Formula, Space group, Case, Theory, Remark, Result, experimental value
hexagonal La1 Ni1 P1(101̄2) surface, "P6₃/mmc, #194", -, RPBE, -, C adsorption energy (RPBE) 2.97 eV, -
TaC/HfO₂ (2.5 nm)/SiO₂ (0.5 nm) with 3 N in the oxygen plane and 1 Mo in the contact plane, -, -, PBEsol rigid separation, -, work of separation per unit area 7.00 J m⁻², -
monoclinic H1 Na1 S1, "P2₁/m, #11", -, r²SCAN+rVV10, -, net spin moment 0.0 μB per atom, -
"550 °C-annealed GaAs with a GaP content of 50% and beryllium doping of 10^18.3 cm⁻³ (growth conditions: 800 °C, anion share 0.6, 10^−1 bar hydrogen)", -, -, VASP (PBEsol), -, log10 hole carrier concentration (cm-3) 18.23; log10 of the compensating charge concentration in cm⁻³ 13.64; μ − μ_sat -0.836 eV, -
monoclinic As2 W1(201̄) surface, "C2/m, #12", -, r²SCAN, -, work function 5.1 eV, -
orthorhombic Ba1 In2 Te4, "Cccm, #66", -, r²SCAN+rVV10, -, net spin moment 0.0 μB per atom, -
tetragonal Cl1 Li1 O2, "P4₂/ncm, #138", -, DD-r²SCANH, -, calculated energy gap 6.7 eV, -
hexagonal Hf1 P1 Ru1(202̄1) surface, "P6̄2m, #189", -, r²SCAN, -, E_surf 1.9 J m⁻², -
"GeO2, doped with 10^18 cm⁻³ Ga, grown at 1300 °C with anion share 0.9 and 10^0 bar of hydrogen", -, -, VASP (PBEsol with hybrid band edges), "hydrogen from H2 or its compound with the anion, whichever gives it the lower chemical potential", acceptor ionization energy EA 0.178 eV, -
BaPtSi3, I4mm, "(110) surface, another cut", r²SCAN, -, E_surf 0.9 J m⁻², -
triclinic Ga11 Re10 Si9, "P1, #1", -, r²SCAN, -, net spin moment 0.0 μB per atom, -
CdInIO6, P321, -, HSE06+D3, -, enthalpy of formation -0.9 eV atom⁻¹, -
surface layer of Cu₃Rh on the (111) face of rhodium, -, -, RPBE, -, mean d-band energy -2.04 eV; minimum energy change for swapping with a second-layer atom 0.42 eV, -
Sm6Cu16Al7, R3m, -, r²SCAN, -, atomic volume 16 Å³ per atom, -
cubic Pd2 Sb1 Y1, "Fm3̄m, #225", -, r²SCAN, -, net spin moment 0.0 μB per atom, -
"GaSb:Be ([Be] = 10^20.1 cm⁻³, growth temperature 700 °C, anion share 1)", -, -, our DFT code (r²SCAN), "in holes, at the solubility limit", log10 of the maximum achievable doping in cm⁻³ 20.65, -
hexagonal Cu1 Pb1 Y1, "P6₃mc, #186", -, r²SCAN, -, calculated energy gap 0.0 eV, -
tetragonal Hf1 Li2 Pt1 Sb2(001) surface, "P4̄m2, #115", -, r²SCAN+rVV10, -, E_surf 0.4 J m⁻², -
rhombohedral Na4 Te8 Th3, "R3̄m, #166", -, r²SCAN+rVV10, -, calculated energy gap 1.2 eV, -
Ge in Al36Ga12N48 at −1.5% strain, -, -, "VASP (PBEsol, Makov-Payne)", -, depth of the thermodynamic transition level ε(+/−) -0.0103 eV; effective U 0.121 eV; photoionization energy 1.65 eV, -
monoclinic Ge4 O14 Pb3 Ti1 Zn1, "C2, #5", -, GGA-PBEsol, -, enthalpy of formation -1.7 eV atom⁻¹, -
"GaAs:Zn ([Zn] = 10^20.56 cm⁻³, growth temperature 1000 °C, anion share 0.6)", -, -, VASP (PBEsol), -, log10 hole carrier concentration (cm-3) 20.56; log10 of the compensating charge concentration in cm⁻³ 16.91; log10 of the solid solubility limit in atoms/cm³ 20.89; μ − μ_sat -0.242 eV, -
UWO6, Amm2, -, r²SCAN+D4, -, net spin moment 0.0 μB per atom, -
cubic Al2 Li1 Pt1(111) surface, "Fm3̄m, #225", -, GGA-PBE, -, work function 3.4 eV, -
"GaAs with 20% GaP, doped with 10^19.5 cm⁻³ Mg, grown at 1000 °C with anion share 0.4", -, -, VASP (PBEsol with hybrid band edges), -, log10 of the compensating charge concentration in cm⁻³ 19.04; μ − μ_sat 0.166 eV, -
MgO, Fm-3m, -, r²SCAN, -, mass per unit volume 3.63 g/cm^3; decomposition energy (negative if stable) -1584 meV atom⁻¹; atomisation energy per atom 5.26 eV atom⁻¹, "density = 3.6 g/cm³ (periclase, specific gravity), cohesive energy = 5.182 eV per atom (not a direct heat of vaporisation)"
cubic Be4 N12 P6 Te1(110) surface, "I4̄3m, #217", -, r²SCAN, may be polar, E_surf 1.9 J m⁻², -
Lu2Ir2Bi, I4/mmm, -, r²SCAN+rVV10, -, atomic volume 23 Å³ per atom, -
tetragonal Cl2 Lu1 O2 Y1, "P4mm, #99", -, r²SCAN, -, calculated energy gap 5.5 eV, -
trigonal Cl6 In1 Na3, "P3̄1c, #163", H at an interstitial site (Hᵢ), "the study of a defect (r²SCAN+rVV10, against HSE06's band edges)", -, ΔHf of the defect at EF = E_VBM + Eg/2 in its most favorable growth limit 1.39 eV, -
tetragonal B1 C2 Sm1 Tm1, "I4mm, #107", -, r²SCAN, 4f levels left out, calculated energy gap 0.0 eV, -
orthorhombic Ba1 I5 In3, "Cmcm, #63", -, HSE, -, calculated energy gap 2.2 eV, -